DFT results

Within WC, the barium nickel tin germanide BaNiSn2Ge in No. 107 (keeping the SrNiSn2Ge lattice) is found to have a DOS near E_F (about ±0.2 eV) of 0.323 states/eV per atom. LaFeCoP2 in I-4m2 was studied in rMS-RPBEl, where its average volume per atom equals 15.7 Å3/atom. the strontium cadmium zinc silicide SrCdZnSi2 in No. 119 was studied in SCAN, where its DOS near E_F (about ±0.2 eV) equals 0.161 states/eV per atom. Within HSE06+D3(BJ), the titanium niobium selenide TiNbSe4 in No. 10 is found to have an enthalpy of formation of -1.09 eV per atom.